Within MS2, a NaCl-type ScBi(001) slab (14.9 Å thick) is found to have a density of states within about 0.2 eV of the Fermi energy of 0.173 states/eV per atom. Within PBEsol, a c-BP(110) slab (20.9 Å thick) (remark: doubtful: it includes the strain energy of another functional's geometry) is found to have a γ<sub>surf</sub> of 2.19 J/m2. Within LDA, the (100) surface of stishovite (SiO2) (P42/mnm) (12.7 Å film) is found to have an EA of 4.16 eV. When SiO2 (amorphous) is measured, the electron affinity is 0.9 eV (300 K, approximate). Within PBEsol, a (110) thin film of ordered Mg<sub>0.5</sub>Cd<sub>0.5</sub> (thickness ≈ 8 Å, Ca substituted for the outermost Cd) is found to have an E<sub>vac</sub> − E<sub>F</sub> of 2.54 eV. Within r2SCAN, a BaH<sub>2</sub>(010) slab (Pnma, No. 62) (8.2 Å thick) is found to have a VBM depth below vacuum of 4.00 eV. W substituting for Sn in HfSnO4 (Cmmm) (under +1.6% of biaxial strain in the (100) plane ({110} on the underlying tetragonal axes), 1 in 4) was studied in PBE, where its energy of substitution equals 0.07 eV. a K<sub>2</sub>MgCl<sub>4</sub>(100) slab (I4/mmm, No. 139) (9.8 Å thick) was studied in HSE06@PBE, where its EA equals 1.42 eV. ordered NbPSe<sub>0.75</sub>S<sub>0.25</sub> (C2, No. 5) was studied in PBEsol, where its Se–neighbour distance averaged over the 4 closest atoms equals 2.688 Å and its S–neighbour distance averaged over the 4 closest atoms equals 2.632 Å. Within PBE, a neutral Sn-on-Ge antisite in SnGe (F-43m) (32-atom cell) is found to have a density of states within about 0.4 eV of the Fermi energy of 0.071 states/eV per atom. Within PBE, a neutral N vacancy in CdZnC4N4S4 (I-4) (28-atom cell) is found to have a net magnetic moment of the simulation cell (spin only) of 1 Bohr magnetons and a highest spin moment of any atom of 0.716 Bohr magnetons. a chalcopyrite CdGeP<sub>2</sub>(110) slab (6.1 Å thick) was studied in r2SCAN, where its EA equals 4.86 eV. Experiment gives CdGeP2 (chalcopyrite, I-42d) an electron affinity of 3.98 eV. an ordered In<sub>0.75</sub>Ga<sub>0.25</sub>Bi(001) slab (I-42m, No. 121) (14.7 Å thick) was studied in r2SCAN+D3(BJ), where its E<sub>vac</sub> − E<sub>F</sub> equals 4.40 eV. Within LDA, the (100) surface of C54 TiSi2 (Fddd) (5.9 Å film) is found to have a density of states within about 0.2 eV of the Fermi energy of 0.709 states/eV per atom. A neutral Ru vacancy in ScRuB (P31m) (27-atom cell, from the pure elements) was studied in PBEsol, where its ΔE<sub>f</sub> equals 2.03 eV. cerussite (PbCO<sub>3</sub>) (Pnma, No. 62) was studied in PBE, where its formation energy per atom equals -1.43 eV atom⁻¹. Experiment gives it a formation enthalpy of -699.2 kJ/mol (cerussite, 298.15 K). Si<sub>Al</sub> in CoAl<sub>3</sub> (Pm-3m, No. 221) (sublattice concentration 1/24) was studied in revPBE (remark: doubtful: it includes the strain energy of another functional's geometry), where its energy of substitution equals 0.56 eV. an ordered Zr<sub>0.5</sub>Ti<sub>0.5</sub>Si(010) slab (Pmc2<sub>1</sub>, No. 26) (15.4 Å thick) was studied in LDA, where its E<sub>vac</sub> − E<sub>F</sub> equals 3.98 eV. TaReS<sub>2</sub>Te<sub>2</sub> (Imm2, No. 44) was studied in r2SCAN, where its density of states within about 0.4 eV of the Fermi energy equals 0.440 states/eV per atom. Within PBE, TiS<sub>2</sub> (Pca2<sub>1</sub>, No. 29) is found to have a lattice parameter a of 6.080 Å, a cell length b of 5.883 Å, a c-axis length of 5.879 Å, a density ρ of 3.537 g/cc, a mean nearest-neighbor separation of 2.374 Å and a minimum nearest-neighbour distance of 2.313 Å. In the lab, TiS2 (P-3m1) shows a density of 3.22 g/cm³ (approximate). a D023-ZrGa<sub>3</sub>(100) slab (8.0 Å thick) was studied in PBE, where its mean nearest-neighbor separation equals 2.726 Å, its film thickness measured between the outermost atomic centers equals 6.275 Å and its minimum nearest-neighbour distance equals 2.580 Å. Within r2SCAN, V<sub>Ge</sub><sup>0</sup> (next to 2 Ge and 2 Si) in ordered Ge<sub>0.75</sub>Si<sub>0.25</sub> (P-1, No. 2) (32-atom supercell, Si-rich conditions) is found to have a ΔE<sub>f</sub> of 3.52 eV. Within PBE+D3(BJ), an isolated sheet of NbS<sub>2</sub> (R-3m, No. 166) (2 monolayers) is found to have a mean nearest-neighbor separation of 2.469 Å, a thickness between the outermost atoms of 9.079 Å and an average interlayer distance d of 5.971 Å. Pb<sub>Sc</sub> in ordered Sc<sub>0.5</sub>In<sub>0.5</sub>N (R-3m, No. 166) (sublattice concentration 1/7) was studied in PBEsol (remark: doubtful: the moment doesn't fit the electron count, so bands are partly filled on this k-mesh), where its net magnetic moment of the simulation cell (spin only) equals 0.845 Bohr magnetons and its highest spin moment of any atom equals 0.163 Bohr magnetons. Within r2SCAN+rVV10, an isolated sheet of ordered As<sub>2</sub>S<sub>1.5</sub>Se<sub>1.5</sub> (Cm, No. 8) (number of layers: 1) (remark: doubtful) is found to have an EA of 4.22 eV.